DFT results

[r2SCAN+U] orthorhombic KNa2FeO3 (potassium sodium iron oxide) (Pnma): calculated density = 3.05 g/cc, formation energy with respect to competing phases = -10 meV atom⁻¹
[r2SCAN+DMFT at 600 K, paramagnetic] Y3NiAlS7 (P63): max. local √⟨m_z²⟩ (DMFT) = 1.81 Bohr magnetons, DMFT long-time local moment along one axis in the paramagnetic state, maximum over sites = 1.72 Bohr magnetons, PM-phase electronic gap within DMFT = 2.46 eV
[HSEsol] orthorhombic SrAg3F6 (strontium silver fluoride) (Cmmm) (remark: the magnetic order is undecided): net spin moment = 0.00 Bohr magnetons per atom
[r2SCAN+rVV10] tetragonal Cs4InI5 (cesium indium iodide) (P4): first-step mass loss due to I release = 9.9 %